PET-OMat-S (machine-learned potential) gives Cs3Rb2CuBiSb in R3m a volume of 44.8 Å^3/atom.